Computed values

According to ωB97X-D3(BJ), gaseous SiMe(CF3)⁻ (doublet, anion of: methyl(trifluoromethyl)silicon) has a distance from the Si centre to the nearest ligand C atom of 1.950 Å, a maximum Si–C distance (central atom to ligand) of 1.993 Å and a θ(C–Si–C) of 93 deg.

At the PBE0-D3(BJ) level, gaseous SiMe3Et shows a shortest centre–ligand Si–C bond length of 1.876 Å, a longest Si-C bond length, centre to ligand of 1.883 Å, a q_IAO of the central Si of 1.18 e and a q_Bader(Si), central atom of 2.84 e.

At the PBE0-D3(BJ) level, gaseous SiMe3(CH2tBu) shows a shortest centre–ligand Si–C bond length of 1.878 Å, a longest Si-C bond length, centre to ligand of 1.891 Å, a q_IAO of the central Si of 1.17 e and a q_Bader(Si), central atom of 2.83 e.

At the ωB97X-D3(BJ) level, gaseous SiEt3Cl⁺ (doublet, cation of: chlorotriethylsilane) shows a distance from the Si centre to the nearest ligand C atom of 1.843 Å, a maximum Si–C distance (central atom to ligand) of 2.164 Å, a R_Si–Cl of 2.009 Å, a smallest C–Si–C bond angle of 103 deg, a max. bond angle C-Si-C of 120 deg and a smallest ∠(C–Si–Cl) of 100 deg.